Computed values

compound & space group & system & theory & remark & surface energy [J/m2] \\
\hline
tetragonal Pt$_2$Fe(1 0 1) surface & I4/mmm & d$_{slab}$ = 13.2 Å & MS1 & doubtful: it includes the strain energy of another functional's geometry & 2.17 \\
orthorhombic GaZnSr(1 0 0) surface & Imm2 & d$_{slab}$ = 4.6 Å & DFT (r2SCAN) & - & 0.84 \\